| Compound | Case | Functional | Remark | Result |
|---|---|---|---|---|
| a-In-Ga-O (cation ratio In:Ga = 3:1) | In atom (bonded to 5 O; 3.48 Å from the defect) at an O vacancy holding one H (charge -1; as H on metal; the missing O was bonded to 2 In and 2 Ga; nearest metals Ga at 2.0 Å, In at 2.2 Å, In at 2.4 Å, Ga at 2.5 Å and Ga at 3.3 Å) | r2SCAN | such values missed their lab check, which had only other elements; a learned potential made the glass; it may ionize in a larger cell; metals trap two of the electrons, and in HSE06 such forms are almost never as stable as charge +1; includes a lasting rearrangement of the glass | ¹¹⁵In NQCC (C_Q) -237 MHz; quadrupole asymmetry parameter η 0.71 |
| amorphous InGaZnO4 | In atom (with a share of the trapped electrons; neighbours O at 2.14 and 2.33 Å; nearest metal Zn at 3.24 Å; 2.86 Å from the defect) at interstitial H (charge -1; as a hydroxyl; nearest metals Ga at 2.3 Å, In at 2.8 Å, In at 2.9 Å, In at 3.2 Å and In at 3.3 Å) | r2SCAN | such values missed their lab check, which had only other elements; a learned potential made the glass; it may ionize in a larger cell; metals trap two of the electrons, and in HSE06 such forms are almost never as stable as charge +1 | ¹¹⁵In NQCC (C_Q) -365 MHz; quadrupole asymmetry parameter η 0.79 |
| a-In-Ga-O (cation ratio In:Ga = 1:1) | In atom (with a share of the trapped electrons; neighbours O at 2.12, 2.34, 2.34, 2.40 and 2.43 Å; nearest metal In at 2.93 Å; 4.24 Å from the defect) at interstitial H (charge -1; as a hydroxyl; nearest metals Ga at 2.5 Å, In at 2.6 Å, Ga at 2.8 Å, In at 3.2 Å and In at 3.3 Å) | LAK on r²SCAN geometries | such values missed their lab check, which had only other elements; a learned potential made the glass; metals trap two of the electrons, and in HSE06 such forms are almost never as stable as charge +1 | ¹¹⁵In NQCC (C_Q) -276 MHz; quadrupole asymmetry parameter η 0.45 |
| amorphous In-Ga-Zn oxide (In:Ga:Zn = 2:1:1) | In atom (bonded to 6 O at 2.12 to 2.31 Å), defect-free, quenched sample 6 | HSE06 on r²SCAN geometries | such values missed their lab check, which had only other elements; a learned potential made the glass | ¹¹⁵In NQCC (C_Q) 211 MHz |
| amorphous In-Ga oxide (In:Ga = 1:2) | In atom (bonded to 6 O; 2.70 Å from the defect) at an O vacancy holding two H (charge +2; as one H on metal and a hydroxyl; the missing O was bonded to 1 In and 2 Ga; nearest metals Ga at 1.8 Å, In at 2.1 Å, Ga at 2.2 Å, In at 3.3 Å and Ga at 3.6 Å) | r2SCAN | such values missed their lab check, which had only other elements; a learned potential made the glass; the structure isn't a minimum in HSE06 | ¹¹⁵In NQCC (C_Q) -157 MHz; quadrupole asymmetry parameter η 0.72 |
| amorphous In-Ga-Zn oxide (In:Ga:Zn = 2:2:1) | In atom (bonded to 5 O; to 4 O without the defect; 2.64 Å from the defect) at interstitial H (charge -1; as a hydroxyl; nearest metals In at 2.6 Å, In at 2.6 Å, In at 2.7 Å, Ga at 2.8 Å and In at 2.8 Å) | r2SCAN | such values missed their lab check, which had only other elements; a learned potential made the glass; it may ionize in a larger cell; metals trap two of the electrons, and in HSE06 such forms are almost never as stable as charge +1 | ¹¹⁵In NQCC (C_Q) -323 MHz; quadrupole asymmetry parameter η 0.43 |
| amorphous In-Ga-Zn oxide (In:Ga:Zn = 3:1:1) | In atom (bonded to 5 O at 2.09 to 2.30 Å), defect-free, quenched sample 4 | r2SCAN | such values missed their lab check, which had only other elements; a learned potential made the glass | ¹¹⁵In NQCC (C_Q) -163 MHz; quadrupole asymmetry parameter η 0.85 |
| amorphous In-Ga-Zn oxide (In:Ga:Zn = 5:1:3) | In atom (bonded to 5 O; 3.76 Å from the defect) at interstitial H (charge -1; as H on metal; nearest metals In at 1.8 Å, In at 2.3 Å, In at 2.4 Å, Zn at 2.7 Å and In at 3.4 Å) | r2SCAN | such values missed their lab check, which had only other elements; a learned potential made the glass; usually not the lowest form at this charge; includes a lasting rearrangement of the glass; the sign means little, as η is near 1 | ¹¹⁵In NQCC (C_Q) -245 MHz; quadrupole asymmetry parameter η 1 |
| amorphous indium gallium zinc oxide with an atomic ratio of In:Ga:Zn = 4:1:1 | In atom (bonded to 5 O; 2.56 Å from the defect) at interstitial H (charge +1; as a hydroxyl; nearest metals In at 2.4 Å, In at 2.6 Å, In at 2.7 Å, Zn at 2.7 Å and In at 3.1 Å) | r2SCAN | such values missed their lab check, which had only other elements; a learned potential made the glass; the sign means little, as η is near 1 | ¹¹⁵In NQCC (C_Q) -67 MHz; quadrupole asymmetry parameter η 0.97 |
| amorphous In-Zn oxide (In:Zn = 1:1) | In atom (neighbours O at 2.15, 2.17, 2.19 and 2.24 Å; H at 1.80 Å; nearest metal Zn at 2.96 Å; 1.8 Å from the defect) at interstitial H (charge -1; as H on metal; nearest metals In at 1.8 Å, Zn at 2.3 Å, Zn at 2.7 Å, Zn at 2.9 Å and Zn at 3.0 Å) | HSE06 on r²SCAN geometries | such values missed their lab check, which had only other elements; a learned potential made the glass; usually not the lowest form at this charge; includes a lasting rearrangement of the glass | ¹¹⁵In NQCC (C_Q) 236 MHz; quadrupole asymmetry parameter η 0.62 |
| amorphous indium gallium zinc oxide with an atomic ratio of In:Ga:Zn = 4:2:3 | In atom (bonded to 5 O and 1 H; to 5 O without the defect; 2.16 Å from the defect) at an O vacancy holding one H (charge +1; as H on metal; the missing O was bonded to 1 In, 1 Ga and 1 Zn; nearest metals Ga at 2.0 Å, Zn at 2.0 Å, In at 2.2 Å, In at 3.2 Å and In at 3.3 Å) | r2SCAN | such values missed their lab check, which had only other elements; a learned potential made the glass; includes a lasting rearrangement of the glass | ¹¹⁵In NQCC (C_Q) -213 MHz; quadrupole asymmetry parameter η 0.47 |
| amorphous indium gallium zinc oxide with an atomic ratio of In:Ga:Zn = 1:1:2 | In atom (bonded to 4 O and 1 H; to 5 O without the defect; 1.88 Å from the defect) at interstitial H (charge -1; as H on metal; nearest metals Zn at 1.7 Å, In at 1.9 Å, Zn at 2.7 Å, Ga at 2.9 Å and Zn at 3.4 Å) | r2SCAN | such values missed their lab check, which had only other elements; a learned potential made the glass; usually not the lowest form at this charge; includes a lasting rearrangement of the glass | ¹¹⁵In NQCC (C_Q) 261 MHz; quadrupole asymmetry parameter η 0.62 |
| amorphous indium gallium zinc oxide with an atomic ratio of In:Ga:Zn = 1:1:4 | In atom (bonded to 6 O; 3.76 Å from the defect) at an O vacancy holding one H (charge -1; as H on metal; the missing O was bonded to 1 In and 3 Zn; nearest metals Zn at 1.6 Å, Zn at 1.8 Å, In at 2.0 Å, Zn at 2.1 Å and Zn at 3.5 Å) | r2SCAN | such values missed their lab check, which had only other elements; a learned potential made the glass; it may ionize in a larger cell; metals trap two of the electrons, and in HSE06 such forms are almost never as stable as charge +1 | ¹¹⁵In NQCC (C_Q) 181 MHz; quadrupole asymmetry parameter η 0.61 |